DFT results

crystal & functional & remark & reaction energy with each species adsorbed separately [eV] \\
\hline
the reaction SiHF* → SiF* + H* on Mo(321) & rev-vdW-DF2 & not checked against measurements & -0.48 \\
TiCl₂(a) → TiCl(a) + Cl(a) on TiN(100)-N/Ti & optB88-vdW//rev-vdW-DF2 & this method puts whole depositions too far uphill & 1.45 \\